Si2GeSn in P3m1, #156, ε_biax = +2.4% in the (11-20) plane by PBE+rVV10L → D(E) averaged from about 0.2 eV below to about 0.2 eV above EF 0.211 states/eV per atom